Pb2SnTiO6 in P4mm
functional: PBEsol
elastic Debye temperature: 359.4 K

ZnSn3S4 in No. 166
functional: PBE
density of states within about 0.2 eV of the Fermi level: 0.035 states/eV per atom